[PW91] AsBiHf4Pb4Sr4 (P1, No. 1) (remark: doubtful: it includes the strain energy of another functional's geometry): formation energy per atom = -0.36 eV per atom
[r²SCAN] GeTe, Sb substituting for Ge in a sheet, 5.56% Sb: work function φ = 3.56 eV